AsPN2Cl4 (Cm)
functional: PBE+D3(BJ)
average electron effective mass: 3.11 m_0

L12 Fe3Pt (Pm-3m)
functional: r2SCAN
DOS within ~0.2 eV of E_F: 0.954 states/eV per atom
⟨v_F⟩: 3.276 10⁵ m/s
spin polarization P close to the Fermi level: -72.40 %
largest single-site spin moment (m_max): 2.962 μ_B
observed: ordered moment = 2.7 μB (ordered fcc, for Fe)